{"formula": "CrTiCN", "sg": "R3m", "case": "under 7.5 GPa pressure", "xc": "r2SCAN+SOC", "net magnetization [μ_B/atom]": 0.6}